{"formula": "chalcopyrite CuGaSe2", "sg": "I-42d", "case": "substitutional zinc impurity at the copper site, 1 of 10 replaced", "xc": "hybrid DFT (HSE06)", "remark": "doubtful: it includes the strain energy of another functional's geometry", "substitution energy [eV]": 0.90}
{"formula": "AgZnBi", "sg": "C2/m", "case": "substitutional antimony impurity at the zinc site, 1 of 8 replaced", "xc": "DFT (r2SCAN)", "substitution energy [eV]": 0.69}
{"formula": "Mg2ScNbO6", "sg": "R3", "case": "Hf substituting for Nb, 1 in 4", "xc": "MACE-MPA-0+D3(BJ) (machine-learned potential)", "substitution energy [eV]": -1.44}
{"formula": "ordered Mg0.2Hg0.4Zn0.4Se", "sg": "I-4m2", "case": "substitutional copper impurity at the zinc site, 1 of 10 replaced", "xc": "DFT (r2SCAN)", "substitution energy [eV]": 1.71}